Simulation summary

- K3SrNp2O9 [P3m1]: r2SCAN+U d_NN(Np–O) 1.95 angstrom, d_NN(Sr–O) 2.41 angstrom, d_NN(K–O) 2.99 angstrom
- Ba2Pt4BiSb3 [P-4m2]: r2SCAN+rVV10 d_NN(Pt–Sb) 2.67 angstrom, d_NN(Pt–Bi) 2.76 angstrom, d_NN(Ba–Pt) 3.52 angstrom
- LiLaIn2Cl6 [C2/m]: r2SCAN+rVV10 d_NN(Li–Cl) 2.52 angstrom, d_NN(La–Cl) 2.75 angstrom, d_NN(In–Cl) 3.10 angstrom
- NaMnPdO4 [Imma]: r2SCAN+U d_NN(Mn–O) 1.97 angstrom, d_NN(Pd–O) 2.01 angstrom, d_NN(Na–O) 2.18 angstrom
- sodium hydrazinidoborane [P21/c]: r2SCAN meta-GGA d_NN(N–H) 1.02 angstrom, d_NN(B–H) 1.23 angstrom, d_NN(Na–H) 2.37 angstrom
- DyPaMoO6 [P42nm]: r2SCAN meta-GGA d_NN(Mo–O) 2.03 angstrom, d_NN(Pa–O) 2.16 angstrom, d_NN(Dy–O) 2.23 angstrom
- Ba2Ag3In [Cm]: r2SCAN meta-GGA d_NN(Ag–In) 2.90 angstrom, nearest-neighbour Ag–Ag distance 2.94 angstrom, d_NN(Ba–Ag) 3.40 angstrom
- Ti3Se3S [P63/m]: r2SCAN meta-GGA d_NN(Ti–S) 2.51 angstrom, d_NN(Ti–Se) 2.54 angstrom
- C6H14ClNO [P21]: r2SCAN+rVV10 d_NN(H–N) 1.04 angstrom, d_NN(C–H) 1.09 angstrom, d_NN(C–O) 1.42 angstrom, d_NN(H–Cl) 2.05 angstrom
- C14H26AuF6N10Ni2O4P [P-1]: r2SCAN+rVV10 d_NN(N–H) 1.01 angstrom, d_NN(C–H) 1.09 angstrom, d_NN(C–N) 1.15 angstrom, d_NN(C–O) 1.26 angstrom, d_NN(P–F) 1.61 angstrom, d_NN(Au–C) 1.99 angstrom
- Cs2UBr5Cl [I4mm]: r2SCAN+U d_NN(U–Cl) 2.61 angstrom, d_NN(U–Br) 2.78 angstrom, d_NN(Cs–Br) 3.93 angstrom
- Ca2PdGa7 [P-4m2]: r2SCAN meta-GGA nearest-neighbour Ga–Ga distance 2.48 angstrom, d_NN(Pd–Ga) 2.55 angstrom, d_NN(Ca–Ga) 3.21 angstrom